First-principles data

PdAl, (001) film, thickness: approx. 7 Å | WC | density of states N(E) averaged over approximately E_F ± 0.2 eV: 0.316 states/eV per atom
wurtzite GaN, Fe_Ga center, substituted fraction x = 1/24 | DFT (PBE) | total spin magnetic moment of the cell: 5 μ_B | largest on-site spin moment: 3.667 μ_B
ZrSiN2F2, (010) film, thickness t ≈ 7 Å (ordered-cell indices), H substitution at the outermost F sites | PW91 | calculated minimum direct band gap: 2.591 eV
Ba2ZrSnO6 (space group Fm-3m) | MACE-MPA-0 (machine-learned potential) | longitudinal acoustic velocity (polycrystalline average): 6.263 km s⁻¹ | isotropic aggregate V_S: 3.606 km s⁻¹ | Debye temperature from elastic constants: 483.3 K
orthorhombic TiMoP2 (0 1 0) surface (space group Imm2, #44), d_slab = 4.9 Å | DFT (r2SCAN) | workfunction: 4.45 eV
Ga6TeSe2S3, sheet | hybrid DFT (HSE06) | calculated bandgap energy: 2.69 eV
C16 Zr2Fe (1 0 1) surface, d_slab = 4.2 Å | DFT (PBEsol) | workfunction: 3.67 eV
hexagonal WN (10-10) surface (space group P63mc, #186), d_slab = 7.5 Å | DFT (PBE) | workfunction: 4.09 eV [observed: WN (phase not stated): work function 5 eV]